Simulation summary

Compound; Symmetry; System; Method; Result
LiCuMg6O8; Fm-3m; -; DFT-HSE06; theoretical Eg 2.6 eV
La2WO5(O2); P21/c; -; r²SCAN+rVV10; "ρ 7.27 g/cm³; decomposition energy ΔEd (compound minus competing phases) 79 meV atom⁻¹; E_coh per atom 6.59 eV atom⁻¹"
MnFe6In3GaTiO18; P312; (2-1-11) slab; r²SCAN+U; E_surf 1.3 J m-2
BeAlBO4; Pc; (001) slab; DFT-r2SCAN; E_surf 1.5 J m-2